{"compound": "rhombohedral BaTiO3", "system": "Si_Ti defect, each chemical potential set to the energy per atom of the pure element", "method": "HSE06", "remark": "a hybrid suits this metal reservoir poorly; not checked against measurements", "formation energy (EF = Eg/2) [eV]": 2.61, "favoured charge state with the Fermi energy at the middle of the band gap [e]": 0.00, "defect formation energy at the valence band maximum (q = 0) [eV]": 2.61}
{"compound": "hafnon (HfSiO4)", "system": "Be_Hf defect, each chemical potential set to the energy per atom of the pure element", "method": "r²SCAN with HSE06 band edges", "remark": "not checked against measurements", "formation energy (EF = Eg/2) [eV]": 6.68, "favoured charge state with the Fermi energy at the middle of the band gap [e]": -2}
{"compound": "GaAl3P4", "space_group": "P-43m", "system": "Re_Al defect, ordered alloy, at the chemical-potential limit that minimizes the defect formation energy, μ_Re = -0.13 eV and μ_Al = -0.83 eV referenced to the elements", "method": "r²SCAN with HSE06 band edges", "remark": "not checked against measurements", "formation energy (EF = Eg/2) [eV]": 2.61}
{"compound": "Mg3CdTe4", "space_group": "P-43m", "system": "Gd_Mg defect, ordered alloy, elemental reference states for all atomic chemical potentials", "method": "HSE06", "remark": "the guest's 4f shell is frozen; not checked against measurements", "formation energy (EF = Eg/2) [eV]": -0.68, "favoured charge state with the Fermi energy at the middle of the band gap [e]": 1, "defect formation energy at the valence band maximum (q = +1) [eV]": -2.05, "defect formation energy at the valence band maximum (q = -1) [eV]": 3.03}
{"compound": "α-As2Te3", "space_group": "C2/m", "system": "Co on As's site, on the 4i site with 6 Te neighbours at a mean 2.88 Å, with the pure elements as reservoirs", "method": "r²SCAN+rVV10 with HSE06 band edges", "remark": "not checked against measurements", "formation energy (EF = Eg/2) [eV]": -0.15, "favoured charge state with the Fermi energy at the middle of the band gap [e]": 0.00}
{"compound": "InSb-I", "system": "Ir_In defect, each chemical potential set to the energy per atom of the pure element", "method": "HSE06", "remark": "an unsure finite-size correction; a hybrid suits this metal reservoir poorly; not checked against measurements", "formation energy (EF = Eg/2) [eV]": 1.91, "favoured charge state with the Fermi energy at the middle of the band gap [e]": 0.00, "defect formation energy at the valence band maximum (q = +1) [eV]": 1.79, "defect formation energy at the valence band maximum (q = 0) [eV]": 1.91}
{"compound": "Ge4SeS3", "space_group": "P-1", "system": "Sr_Ge defect, ordered alloy, Wyckoff position 2i, CN = 3 (S), d_avg = 2.44 Å, Δμ = 0 relative to the pure elements", "method": "HSE06", "remark": "not checked against measurements", "formation energy (EF = Eg/2) [eV]": -3.73, "favoured charge state with the Fermi energy at the middle of the band gap [e]": 0.00, "defect formation energy at the valence band maximum (q = 0) [eV]": -3.73}
{"compound": "GaAlSb2", "space_group": "P-4m2", "system": "Sn_Ga defect, ordered alloy, elemental reference states for all atomic chemical potentials", "method": "HSE06", "remark": "not checked against measurements", "formation energy (EF = Eg/2) [eV]": 0.79, "favoured charge state with the Fermi energy at the middle of the band gap [e]": 1, "defect formation energy at the valence band maximum (q = +1) [eV]": 0.24}